First-principles data

r²SCAN with a full core hole predicts that an O atom (of a hydroxyl; neighbours Ga at 1.88 Å (which has 4 O), In at 2.18 Å (6 O); H at 0.969 Å; 0.97 Å from the defect) at interstitial H (charge +1; as a hydroxyl; nearest metals Ga at 2.4 Å, In at 2.6 Å, Zn at 2.7 Å, Ga at 2.9 Å and Zn at 3.4 Å) in low-density amorphous InGaZnO₄ (5.24 g/cm³) (1 eV broadening, energy scale calibrated to ZnO's measured peak) (remark: not checked against measurements; a learned potential made the glass) has an oxygen K-edge photoabsorption cross section at peak 1 of 3 of 1.89 Mb, a cross section at the 2nd of 3 maxima in the O K-edge NEXAFS of 0.84 Mb and an O K-edge XANES peak cross-section (peak 3 of 3) of 0.54 Mb.
LAK with a full core hole on r²SCAN geometries gives an O atom (neighbours Zn at 1.87 Å (which has 4 O), Zn at 1.91 Å (4 O), Zn at 1.92 Å (4 O)) in amorphous In-Ga-Zn-O (In:Ga:Zn = 1:3:6) (defect-free, quenched sample 7, 1 eV broadening, energy scale calibrated to ZnO's measured peak) (remark: not checked against measurements; a learned potential made the glass) an oxygen K-edge photoabsorption cross section at peak 1 of 6 of 0.79 Mb, a cross section at the 2nd of 6 maxima in the O K-edge NEXAFS of 0.82 Mb, an O K-edge XANES peak cross-section (peak 3 of 6) of 0.89 Mb, a σ_peak (O K-edge, peak 4 of 6) of 0.49 Mb, a σ_peak (O K-edge, peak 5 of 6) of 0.42 Mb and a σ_peak (O K-edge, peak 6 of 6) of 0.43 Mb.
r²SCAN with half a core hole gives an O atom (neighbours Ga at 1.85 Å (which has 4 O), Ga at 1.95 Å (4 O), Ga at 1.97 Å (4 O); 2.09 Å from the defect) at an O vacancy (charge +2; the missing O was bonded to 2 Ga and 1 Zn; nearest metals Ga at 1.9 Å, Zn at 2.3 Å, Ga at 2.6 Å, Zn at 3.2 Å and Zn at 3.2 Å) in amorphous In-Ga-Zn-O (In:Ga:Zn = 1:2:1) (1 eV broadening, energy scale calibrated to ZnO's measured peak) (remark: not checked against measurements; a learned potential made the glass) an oxygen K-edge photoabsorption cross section at peak 1 of 4 of 1.22 Mb, a cross section at the 2nd of 4 maxima in the O K-edge NEXAFS of 1.01 Mb, an O K-edge XANES peak cross-section (peak 3 of 4) of 0.80 Mb and a σ_peak (O K-edge, peak 4 of 4) of 0.52 Mb.
r²SCAN with a full core hole gives an O atom (of a hydroxyl; neighbours In at 2.07 Å (which has 5 O), In at 2.15 Å (6 O); H at 0.989 Å; 0.99 Å from the defect) at interstitial H (charge +1; as a hydroxyl; nearest metals Zn at 2.4 Å, In at 2.6 Å, In at 2.7 Å, In at 2.7 Å and Zn at 3.0 Å) in amorphous In-Zn mixed oxide with a molar In-to-Zn ratio of 2:1 (1 eV broadening, energy scale calibrated to ZnO's measured peak) (remark: not checked against measurements; a learned potential made the glass; includes a lasting rearrangement of the glass) an oxygen K-edge photoabsorption cross section at peak 1 of 2 of 0.91 Mb and a cross section at the 2nd of 2 maxima in the O K-edge NEXAFS of 1.33 Mb.
LAK with a full core hole on r²SCAN geometries gives an O atom (of a hydroxyl; neighbours Ga at 1.87 Å (which has 4 O), Zn at 2.08 Å (4 O), Zn at 2.20 Å (4 O); H at 0.974 Å; 0.97 Å from the defect) at interstitial H (charge +1; as a hydroxyl; nearest metals Zn at 2.5 Å, Ga at 2.5 Å, Zn at 2.6 Å, Zn at 2.9 Å and Zn at 3.1 Å) in amorphous Ga-Zn mixed oxide with a molar Ga-to-Zn ratio of 1:2 (1 eV broadening, energy scale calibrated to ZnO's measured peak) (remark: not checked against measurements; a learned potential made the glass) an oxygen K-edge photoabsorption cross section at peak 1 of 2 of 1.32 Mb and a cross section at the 2nd of 2 maxima in the O K-edge NEXAFS of 1.13 Mb.
r²SCAN with a full core hole gives an O atom (neighbours Ga at 1.85 Å (which has 4 O), Zn at 1.91 Å (4 O), Zn at 1.98 Å (4 O), Zn at 2.40 Å (4 O)) in amorphous Ga-Zn mixed oxide with a molar Ga-to-Zn ratio of 1:5 (defect-free, quenched sample 5, 1 eV broadening, energy scale calibrated to ZnO's measured peak) (remark: not checked against measurements; a learned potential made the glass) an oxygen K-edge photoabsorption cross section at peak 1 of 4 of 1.23 Mb, a cross section at the 2nd of 4 maxima in the O K-edge NEXAFS of 0.77 Mb, an O K-edge XANES peak cross-section (peak 3 of 4) of 0.55 Mb and a σ_peak (O K-edge, peak 4 of 4) of 0.42 Mb.
r²SCAN with half a core hole gives an O atom (neighbours Ga at 1.85 Å (which has 4 O), Ga at 1.88 Å (3 O), Zn at 2.18 Å (5 O); 2.71 Å from the defect) at an O vacancy (charge 0; the missing O was bonded to 3 Ga; nearest metals Ga at 1.5 Å, Ga at 1.9 Å, Ga at 2.5 Å, Ga at 3.1 Å and Ga at 3.5 Å) in amorphous Ga-Zn oxide (Ga:Zn = 5:1) (1 eV broadening, energy scale calibrated to ZnO's measured peak) (remark: not checked against measurements; a learned potential made the glass) an oxygen K-edge photoabsorption cross section at peak 1 of 2 of 0.95 Mb and a cross section at the 2nd of 2 maxima in the O K-edge NEXAFS of 1.31 Mb.
r²SCAN with a full core hole gives an O atom (neighbours Ga at 1.89 Å (which has 5 O), In at 2.07 Å (5 O), In at 2.13 Å (6 O)) in amorphous In-Ga-Zn-O (In:Ga:Zn = 2:1:3) (defect-free, quenched sample 4, 1 eV broadening, energy scale calibrated to ZnO's measured peak) (remark: not checked against measurements; a learned potential made the glass) an oxygen K-edge photoabsorption cross section at peak 1 of 2 of 1.10 Mb and a cross section at the 2nd of 2 maxima in the O K-edge NEXAFS of 0.84 Mb.
LAK with a full core hole on r²SCAN geometries predicts that an O atom (neighbours Ga at 1.82 Å (which has 4 O), Ga at 1.85 Å (5 O), In at 2.22 Å (6 O)) in amorphous In-Ga-Zn-O (In:Ga:Zn = 2:3:1) (defect-free, quenched sample 3, 1 eV broadening, energy scale calibrated to ZnO's measured peak) (remark: not checked against measurements; a learned potential made the glass) has an oxygen K-edge photoabsorption cross section at peak 1 of 2 of 0.94 Mb and a cross section at the 2nd of 2 maxima in the O K-edge NEXAFS of 0.98 Mb.
r²SCAN with half a core hole gives an O atom (neighbours Zn at 2.05 Å (which has 4 O), In at 2.19 Å (5 O), In at 2.22 Å (6 O), In at 2.30 Å (5 O), Zn at 2.33 Å (5 O)) in amorphous In-Zn oxide (In:Zn = 1:2) (defect-free, quenched sample 1, 1 eV broadening, energy scale calibrated to ZnO's measured peak) (remark: not checked against measurements; a learned potential made the glass) an oxygen K-edge photoabsorption cross section at peak 1 of 3 of 1.28 Mb, a cross section at the 2nd of 3 maxima in the O K-edge NEXAFS of 0.80 Mb and an O K-edge XANES peak cross-section (peak 3 of 3) of 0.75 Mb.
r²SCAN with a full core hole gives an O atom (neighbours Zn at 1.98 Å (which has 5 O), Zn at 2.02 Å (4 O), In at 2.11 Å (6 O), In at 2.40 Å (6 O)) in amorphous In-Zn mixed oxide with a molar In-to-Zn ratio of 5:1 (defect-free, quenched sample 7, 1 eV broadening, energy scale calibrated to ZnO's measured peak) (remark: not checked against measurements; a learned potential made the glass) an oxygen K-edge photoabsorption cross section at peak 1 of 4 of 0.98 Mb, a cross section at the 2nd of 4 maxima in the O K-edge NEXAFS of 0.80 Mb, an O K-edge XANES peak cross-section (peak 3 of 4) of 0.74 Mb and a σ_peak (O K-edge, peak 4 of 4) of 0.40 Mb.